crystal	system	method	remark	bond length F-B [Å]	height above the adsorbate-free surface's top heavy atom [Å]
amorphous HfO2 with 6.7 F atoms/nm²	F atom (bonded to B) of intact adsorbed BF3, coverage 0.84 per nm²	r2SCAN+rVV10	one small patch, and a learned potential made the glass; the surface is metastable, as it has a lower form	1.33	-0.3